Computed values

Crystal; Space group; System; Functional; Result
Fe8Al3; R-3m, rhombohedral; -; SevenNet-l3i5 (machine-learned potential); incompressibility 147 GPa
Sc2Pd2Sn (1 0 0); P4/mbm, tetragonal; 11.2 Å thick; r²SCAN; surface energy γ 1.4 J/m²
Y2ZnAl (1 1 0); Fm-3m, cubic; 7.5 Å thick; HSE06; work function φ 3.7 eV
MgAuCuO4; Imma; Na substituting for Mg, 1 in 4; r²SCAN; substitution energy 3.4 eV